Simulation summary

At the r²SCAN+rVV10 level, the TlVCl6 (511) surface (C2/c) shows a surface energy per unit area of 0.2 J/m².
According to r²SCAN, the InAlO3 (11-20) surface (R3m) has a surface energy per unit area of 1.4 J/m².
At the r²SCAN level, the Ta2NbVIr4Ge4 (112) surface (I-42m) (remark: may be polar) shows a surface energy per unit area of 2.1 J/m².
At the r²SCAN level, the Ca2Zr3C2O3 (10-17) surface (R-3m) shows a surface energy per unit area of 1.5 J/m².
According to r²SCAN+rVV10, the Mg3Si2O5(OH)4 (0001) surface (P31m) (remark: may be polar) has a surface energy per unit area of 0.5 J/m².
According to r²SCAN, the (10-12) surface of TaReP2 (P-6m2) has a surface energy per unit area of 1.6 J/m².
According to r²SCAN, the (110) surface of Li2Zr3Pt2AuIn3 (I-4m2) has a surface energy per unit area of 1.8 J/m².
At the r²SCAN level, the Ca3Ag4I10 (01-1) surface (P-1) (remark: perhaps lowered by a distortion) shows a surface energy per unit area of 0.1 J/m².
At the r²SCAN level, the BaGa2Al2 (110) surface (I4/mmm) shows a surface energy per unit area of 0.9 J/m².
According to r²SCAN+rVV10, the cadmium silicon arsenide (116) surface (P-42c) has a surface energy per unit area of 0.8 J/m².
At the r²SCAN level, the (011) surface of Ta2VIr3Ge3 (Imm2) (remark: may be polar) shows a surface energy per unit area of 2.6 J/m².
At the r²SCAN level, the triclinic dysprosium disilicate (001) surface (another cut) shows a surface energy per unit area of 1.1 J/m².
At the r²SCAN level, the GaSi4As (101) surface (P212121) shows a surface energy per unit area of 1.2 J/m².
According to r²SCAN+rVV10, the nitrogen trifluoride (211) surface (I-43m) has a surface energy per unit area of 0.0 J/m².
At the r²SCAN+rVV10 level, the (112) surface of CdHfN2 (I-42d) (remark: may be polar) shows a surface energy per unit area of 2.1 J/m².
According to r²SCAN+rVV10, the (11-20) surface of AlTe (R3m) has a surface energy per unit area of 0.7 J/m².
According to r²SCAN, the InZrF5 (100) surface (Cmce) has a surface energy per unit area of 0.2 J/m².
At the r²SCAN level, the SrPd2Ge (10-14) surface (R-3m) shows a surface energy per unit area of 0.9 J/m².
According to r²SCAN+rVV10, the (010) surface of CuBe2BS4 (Pnma) has a surface energy per unit area of 0.6 J/m².
According to r²SCAN, the Mo2MnB2 (111) surface (P4/mbm) has a surface energy per unit area of 3.4 J/m².
At the r²SCAN level, the SrSc4Si5O17 (010) surface (P21/m) shows a surface energy per unit area of 1.3 J/m².
According to r²SCAN, the (11-24) surface of HfTaB4 (P6/mmm) has a surface energy per unit area of 2.4 J/m².
According to r²SCAN+rVV10, the ordered SnTe0.5Se0.5 (101) surface (P21) has a surface energy per unit area of 0.3 J/m².
At the r²SCAN+rVV10 level, the ordered W0.5Mo0.5S2 (0001) surface (P-3m1) shows a surface energy per unit area of 0.2 J/m².
According to r²SCAN, the CdNi2O4 (01-12) surface (R-3m) has a surface energy per unit area of 1.0 J/m².
At the r²SCAN level, the Sc4SiB4S (10-13) surface (P-6m2) shows a surface energy per unit area of 1.6 J/m².
At the PBEsol level, the Sr4Ga10Sn13 (110) surface (I-43m) shows a surface energy per unit area of 0.5 J/m².
At the r²SCAN level, the aluminium chloride (113) surface (Fddd) shows a surface energy per unit area of 0.1 J/m².
At the r²SCAN level, the (10-11) surface of GaSiPN4 (R-3) shows a surface energy per unit area of 2.4 J/m².
At the PBEsol level, the W2ReTc (110) surface (Fm-3m) shows a surface energy per unit area of 3.1 J/m².
At the r²SCAN level, the (301) surface of Ta3B2 (P4/mbm) shows a surface energy per unit area of 3.5 J/m².
At the r²SCAN+rVV10 level, the (001) surface of CsAu4 (Fmmm) shows a surface energy per unit area of 0.3 J/m².